Simulation summary

PF3 adsorbed on Ni-terminated δ-Ni2Si(100) (axes b < a < c) precovered with 8.6 SiCl per nm², surface cell area 1.05 nm²; optB88-vdW//rev-vdW-DF2 (remark: the same calculation in rev-vdW-DF2 missed its lab check on clean surfaces; the layer rearranges into a lower form than its reference); chemisorption or physisorption energy (negative if bound): -0.23 eV
Al(C2H5)F2* on Al/Ru-terminated RuAl(110); RPBE//rev-vdW-DF2 (remark: the same calculation in rev-vdW-DF2 missed its lab check); chemisorption or physisorption energy (negative if bound): -0.69 eV; formation energy relative to Al(s), CH4(g), HF(g) and H2(g): -1.63 eV
Mo(C6H6)2/C6H6-covered tetragonal MoSi2(112) (Si-terminated, 1.2 C6H6/nm²), surface cell area 1.65 nm²; RPBE//rev-vdW-DF2 (remark: the same calculation in rev-vdW-DF2 missed its lab check on clean surfaces; an adsorbed state may be short-lived); chemisorption or physisorption energy (negative if bound): 0.61 eV; adsorption energy difference from the bare surface (positive if weaker): 0.43 eV
H2 adsorbed on Al-terminated Al3Ta(110) precovered with 21.5 H per nm², surface cell area 1.4 nm²; optB88-vdW//rev-vdW-DF2 (remark: the same calculation in rev-vdW-DF2 missed its lab check on clean surfaces; the layer is metastable); chemisorption or physisorption energy (negative if bound): -0.11 eV; adsorption energy difference from the bare surface (positive if weaker): -0.04 eV
HCOOH on the (321) surface of molybdenum precovered with 7.2 chlorine atoms per nm², surface cell area 1.11 nm²; r2SCAN+rVV10//rev-vdW-DF2 (remark: the same calculation in rev-vdW-DF2 missed its lab check on clean surfaces; the layer rearranges into a higher form than its reference, and a lower one may exist); chemisorption or physisorption energy (negative if bound): -1.39 eV; adsorption energy difference from the bare surface (positive if weaker): 0.66 eV
ring adsorbate cyclo[CH2CH2CH2CH2CH2] on TiSi2 (C54)(131) (Si/Ti-terminated, a < b < c); RPBE//rev-vdW-DF2 (remark: the same calculation in rev-vdW-DF2 missed its lab check); chemisorption or physisorption energy (negative if bound): 0.10 eV; formation energy w.r.t. CH4(g) + H2(g): 4.21 eV
hexafluorobutadiene adsorbed on bare TiN(111), ending in Ti, adsorbed without dissociation, 1.08/nm²; rev-vdW-DF2 (remark: the same calculation in r2SCAN+rVV10 missed its lab check; at best metastable, as a reacted form is lower in r2SCAN+rVV10); E_slab+ads − E_slab − E_ads,free: -0.45 eV
RuO4 on Si0.5Ge0.5(100) with Si–OH and Ge–H on every dimer, arranged on alternate sides of the row, adsorbed without dissociation, 0.82/nm²; HSE06-D3//r2SCAN+rVV10 (remark: not checked against measurements; one random arrangement of the alloy; at best metastable, as a reacted form is lower in r2SCAN+rVV10; a bond of the surface opens); E_slab+ads − E_slab − E_ads,free: -3.06 eV
AlEt3 adsorbed on bare bixbyite In2O3(111), adsorbed without dissociation, 0.56/nm²; HSE06-D3//r2SCAN+rVV10 (remark: not checked against measurements; counts from the monomer, though the vapour can be largely dimers; at best metastable, as a reacted form is lower in r2SCAN+rVV10); E_slab+ads − E_slab − E_ads,free: -2.70 eV
atomic F adsorbed on Ru/Si-terminated CsCl-type RuSi(110) precovered with 12.3 F per nm², surface cell area 0.97 nm²; optB88-vdW//rev-vdW-DF2 (remark: the same calculation in rev-vdW-DF2 missed its lab check on clean surfaces; the surface itself rearranges; the layer rearranges into a lower form than its reference; the layer has a lower arrangement that the search missed; may include a further rebuilding of the surface); chemisorption or physisorption energy (negative if bound): -4.27 eV
ZrCl4 on AlN(0001) terminated by a 3:1 mix of OH and H2O on the top Al atoms, adsorbed without dissociation, 1.00/nm²; ωB97M-V//r2SCAN+rVV10 (remark: not checked against measurements; partly dissociated, with a bond stretched by over 18%; the slab has an unscreened polarization field; the surface is metastable, as it has a lower form; a bond of the surface opens); E_slab+ads − E_slab − E_ads,free: -2.30 eV
SiH3(NiPr2) adsorbed on bare In0.5Ga0.5As(110), coverage 0.69 per nm², intact; ωB97M-V//r2SCAN+rVV10 (remark: the same calculation in r2SCAN+rVV10 missed its lab check; the alloy is an ordered stand-in); E_slab+ads − E_slab − E_ads,free: -0.89 eV
aniline adsorbed on hydroxylated α-Al2O3(1-102), with 4.1 terminal OH and 4.1 bridging OH per nm², adsorbed without dissociation, 0.82/nm²; r2SCAN+rVV10 (remark: not checked against measurements); E_slab+ads − E_slab − E_ads,free: -2.06 eV
SiH3CH3 adsorbed on Si-terminated NbSi2(10-12) precovered with 9.1 Cl per nm², surface cell area 1.53 nm²; r2SCAN+rVV10//rev-vdW-DF2 (remark: the same calculation in rev-vdW-DF2 missed its lab check on clean surfaces; the surface itself rearranges; an adsorbed state may be short-lived; the layer has a lower arrangement that the search missed; the search may have missed a lower arrangement of the layer; may include a further rebuilding of the surface); chemisorption or physisorption energy (negative if bound): -0.32 eV
CHF3 adsorbate on a bare hexagonal La2O3(0001) slab, adsorbed without dissociation, 0.83/nm²; rev-vdW-DF2//r2SCAN+rVV10 (remark: not checked against measurements); E_slab+ads − E_slab − E_ads,free: -0.27 eV
CH3 adsorbed on Si-terminated tetragonal WSi2(112) precovered with 4.8 CH3 per nm², surface cell area 1.24 nm²; optB88-vdW//rev-vdW-DF2 (remark: the same calculation in rev-vdW-DF2 missed its lab check on clean surfaces); chemisorption or physisorption energy (negative if bound): -1.61 eV; adsorption energy difference from the bare surface (positive if weaker): 1.27 eV
Ta(NtBu)(NEt2)3 adsorbed on Si(111), with one Cl on each top Si atom, adsorbed without dissociation, 0.65/nm²; rev-vdW-DF2//r2SCAN+rVV10 (remark: not checked against measurements; the gap nearly closes, so it's sensitive to the cell and method); E_slab+ads − E_slab − E_ads,free: -0.72 eV
MoCl5 adsorbed on silicon-terminated Mo3Si(110) after deposition of 8.9 at./nm² of silicon, surface cell area 1.35 nm²; rev-vdW-DF2 (remark: this method missed its lab check on clean surfaces; it may split as it lands); chemisorption or physisorption energy (negative if bound): -2.80 eV; adsorption energy difference from the bare surface (positive if weaker): 0.92 eV
Si2Cl6 adsorbed on hydroxylated monoclinic HfO2(001), with 7.6 bridging OH per nm², coverage 0.95 per nm², intact; RPBE-D3//r2SCAN+rVV10 (remark: not checked against measurements; partly dissociated, with a bond stretched by over 18%); E_slab+ads − E_slab − E_ads,free: -1.52 eV
MoCl5 on bare tetragonal rutile TiO2(110), adsorbed without dissociation, 0.87/nm²; RPBE-D3//r2SCAN+rVV10 (remark: not checked against measurements; depends on the slab's thickness; at best metastable, as a reacted form is lower in r2SCAN+rVV10); E_slab+ads − E_slab − E_ads,free: -0.85 eV
ZnEt2 adsorbed on GaN(10-10), with one NH2 on each top Ga and one H on each top N, adsorbed without dissociation, 1.01/nm²; HSE06-D3//r2SCAN+rVV10 (remark: not checked against measurements); E_slab+ads − E_slab − E_ads,free: -0.88 eV
Mo(CO)6 adsorbed on α-cristobalite SiO2(101) with 4.9 F per nm², coverage 0.61 per nm², intact; rev-vdW-DF2//r2SCAN+rVV10 (remark: not checked against measurements); E_slab+ads − E_slab − E_ads,free: -0.39 eV
NF3 on clean MgO(100), adsorbed without dissociation, 0.71/nm²; HSE06-D3//r2SCAN+rVV10 (remark: not checked against measurements; at best metastable, as a reacted form is lower in r2SCAN+rVV10); E_slab+ads − E_slab − E_ads,free: -0.29 eV
EtOH adsorbed on Ge(110), with one H on each top Ge atom, adsorbed without dissociation, 0.74/nm²; ωB97M-V//r2SCAN+rVV10 (remark: not checked against measurements); E_slab+ads − E_slab − E_ads,free: -0.28 eV